- Pt at the Σ5 symmetric tilt grain boundary on the (210) plane with [001] tilt axis in fcc Cu, solute concentration at the boundary of 1 atom/0.86 nm²: DFT-r2SCAN (remark: not checked against measurements) surface binding energy of the solute relative to a substitutional site in bulk Cu, negative for binding, for the site inherited from the cleaved boundary 0.30 eV